We ran SCAN on a (001) slab of TiN (slab thickness = 10.6 Å) (remark: doubtful: it includes the strain energy of another functional's geometry) and found that its surface energy is 1.51 J/m².

When a sheet of BiSb5Te9 (Cm) (1 layer) is calculated with PBE+D3(BJ), the cleavage energy is 0.46 J/m².

We ran PET-MAD-S 1.6 (machine-learned potential) on the (100) surface of Ba2CdAs2 (Cmc21) (4.6 Å film) and found that its surface energy is 0.60 J/m².

We ran DFT-LDA on a two-dimensional (2D) nanosheet of SnPtS4 (C2/m) (1L) and found that its ionization energy is 6.25 eV.

When a two-dimensional (2D) nanosheet of WSTe (R3m) (layer count 2) is calculated with DFT-LDA (remark: doubtful), the electron affinity is 5.82 eV.

When a (110) slab of W2Mo (C2/m) (slab thickness = 9.0 Å) is calculated with GGA-PBEsol (remark: doubtful: it includes the strain energy of another functional's geometry), the surface energy is 3.91 J/m².

We ran GGA-PBEsol on a (11-20) slab of FePt (R-3m) (slab thickness = 8.1 Å) and found that its density of states within about 0.2 eV of the Fermi level is 0.908 states/eV per atom, its spin polarisation near the Fermi level is -55.67 % and its largest spin moment on one atom is 3.055 μB.

We ran GGA-PBE on a neutral F vacancy (next to 2 Mn and 1 Zn) in MnZnF4 (Cmmm) (24-atom cell) and found that its mean outward shift of the defect site's first shell of neighbours is -0.386 Å and its largest shift of a host atom is 0.866 Å.